compound	space group	system	functional	remark	result
a regular O atom (as a self-trapping site) near the interface of amorphous HfO2 on amorphous SiO2	-	4.6 Å into the amorphous HfO2 from interface 2, at a site bonded to 2 Hf	HISS	one site in one model; the defect moves or rebonds away from this site; not converged with the cell's size; the same calculation in HSE06 missed its lab check	thermodynamic transition level ε(+3/0) relative to the valence band maximum of amorphous HfO$_{2}$ 1.32 eV
vanadium aluminum carbide V$_{2}$AlC	#194	Li$_\text{i}$	PBEsol on r2SCAN geometries	not checked against measurements	solution energy of Li relative to bulk Li 2.66 eV
near-interface Si dangling bond (back bonds: 2 Si, 1 O) in Al$_{2}$O$_{3}$ on Si(001)	-	0.6 Å into the Si from interface 1, the upper (001) face of Si against Al2O3, total charge 0, reaction: Si• + H2S → Si-SH + H	r2SCAN+rVV10 + transition-state theory with a kT/h prefactor	one path at one site in one model; the bonds that change differ from those named; the released atom ends up bonded, not free; only one step of a longer route, starting from an intermediate; not checked against measurements	common logarithm of the zero-point-corrected back-reaction rate in s⁻¹ at 125 °C 10.8; common logarithm of the zero-point-corrected back-reaction rate in s⁻¹ at 400 °C 11.9
zinc-doped GaP (F-43m) with a dopant concentration of 3.9×10²⁰ atoms/cm³ (1.56% of the gallium replaced)	-	periodic neutral impurities, r2SCAN lattice of the undoped host, spin-orbit coupling neglected	LAK on r2SCAN geometries	not checked against measurements	E$_{V}$ − E$_{F}$ 0.128 eV; CBM position above E$_{F}$ 2.347 eV
amorphous In-Ga-Zn oxide (In:Ga:Zn = 3:2:1)	-	O atom (bonded to 1 In, 1 Ga and 1 Zn; 1.48 Å from the defect) at interstitial H (charge -1; as a hydroxyl; nearest metals Ga at 2.3 Å, Zn at 2.6 Å, In at 2.7 Å, Ga at 2.7 Å and Ga at 3.0 Å)	HSE06 on r2SCAN geometries	such values missed their lab check; a learned potential made the glass; it may ionize in a larger cell; metals trap two of the electrons, and in HSE06 such forms are almost never as stable as charge +1; the sign means little, as η is near 1	¹⁷O quadrupole coupling constant (C_Q) -2.90 MHz
aluminum nitride AlN	-	(Be$_\text{Al}$ + V$_\text{N}$) complex, -1 charge state, S = 1/2, symmetry close to Cs	HSE06 hybrid DFT	-	N↑ − N↓ summed over all Al atoms 0.71 electrons; N↑ − N↓ summed over all Be atoms 0.01 electrons; N↑ − N↓ summed over all N atoms 0.28 electrons
amorphous phase of In-Ga-Zn-O with 5:1:3 cation stoichiometry	-	24 Zn atoms, melt-quench model no. 6, without defects	LAK on r2SCAN geometries	such values missed their lab check; a learned potential made the glass	mean absolute ⁶⁷Zn NQCC (C_Q) over all Zn nuclei 20.0 MHz; magnitude of the ⁶⁷Zn quadrupole coupling constant C_Q averaged over the 16 atoms with 4 O nearest neighbors 22.5 MHz; magnitude of the ⁶⁷Zn quadrupole coupling constant C_Q averaged over the 8 atoms with 5 O nearest neighbors 14.9 MHz
aminated monoclinic HfO2(001), with 3.8 bridging NH2 and 3.8 bridging OH per nm²	-	surface Hf atom (bonded to 5 O and N, and to O of the adsorbate; 1.2 Å below the adsorbate-free surface's top heavy atom) beside intact adsorbed CO2, coverage 0.95 per nm²	r2SCAN+rVV10	the surface is metastable, as it has a lower form; at best metastable, as a reacted form is lower	shortest Hf–O bond length 2.06 angstrom; longest Hf-O bond distance 2.22 angstrom; Hf–N bond length 2.23 angstrom; substrate–adsorbate bond distance d(Hf–O) 2.18 angstrom
amorphous phase of In-Ga-Zn-O with 1:2:1 cation stoichiometry	-	11 O atoms (those within 4 Å of the defect) at an O vacancy (charge 0; the missing O was bonded to 1 In, 1 Ga and 1 Zn; nearest metals Ga at 1.6 Å, Zn at 1.8 Å, In at 2.5 Å, Zn at 3.2 Å and Ga at 3.3 Å)	r2SCAN meta-GGA	not checked against measurements; a learned potential made the glass	mean O 1s binding energy shift in the initial-state approximation, relative to the same atoms without the defect 0.04 eV
antipolar orthorhombic (Pbca) ZrO$_{2}$ co-doped with 3.12 cat.% Sr and 6.25 cat.% Ta	-	fully relaxed, single Zr$_{29}$Ta$_{2}$SrO$_{64}$ SQS	DFT-LDA	not checked against measurements	smallest pseudocubic lattice constant 4.992 angstrom; intermediate axis length of the pseudocubic unit cell 5.038 angstrom; max(a$_{pc}$, b$_{pc}$, c$_{pc}$) 5.214 angstrom
ZrO$_{2}$ in non-crystalline form	-	one triplet O2 molecule, site of lowest insertion energy in one supercell, nearest atom of the unperturbed glass 2.18 Å from its center, tightest contact O–O 2.39 Å	rev-vdW-DF2 on r2SCAN+rVV10 geometries	not checked against measurements; a learned potential made the glass; the search can miss sites where the gas takes an electron or reacts	insertion energy (from the gas phase, negative when bound) 0.76 eV
amorphous Ga-Zn-O with Ga:Zn = 1:1	-	Ga atom (bonded to 4 O; 3.25 Å from the defect) at an O vacancy (charge 0; the missing O was bonded to 1 Ga and 3 Zn; nearest metals Zn at 1.6 Å, Ga at 1.6 Å, Zn at 1.8 Å, Ga at 3.0 Å and Zn at 3.0 Å)	HSE06 on r2SCAN geometries	such values missed their lab check; a learned potential made the glass	C_Q (e²qQ/h) of ⁷¹Ga 11.6 MHz